Computed values

| compound | symmetry | system | method | volume [Å³ per atom] |
|---|---|---|---|---|
| ScInN2 | R-3m | - | r²SCAN | 12.1 |
| CoPdSi2 | P21 | -1.6% biaxial strain parallel to (001) | PET-OMat-S (machine-learned potential) | 12.5 |
| In2SbAs | P-4m2 | - | PBE | 32.7 |
| WPt2Te6 | C2/m | - | SevenNet-l3i5 (machine-learned potential) | 27.1 |
| K2NaVO3 | P42/mnm | - | PBE+U | 17.5 |
| Li5PS4Cl2 | Amm2 | under uniaxial strain of -1.5% in the [010] direction | rev-vdW-DF2 | 18.4 |
| CNTSe (Cu2NiSnSe4) | I-4 | +1% biaxial strain parallel to (110) | PET-OMat-S (machine-learned potential) | 22.8 |
| AgCuAl6 | P4/mmm | -0.8% biaxial strain parallel to (001) | PET-OMAD-S (machine-learned potential) | 15.3 |
| Ba3NiRuO6 | C2/c | - | PBE+U | 15.7 |
| SnGe | Cm | -1% biaxial strain in the (001) plane | PET-OMat-S (machine-learned potential) | 23.8 |
| AuIn | Pm-3m | - | PBEsol | 20.1 |
| KSrNiO3 | Cmce | - | PBE+U | 16.2 |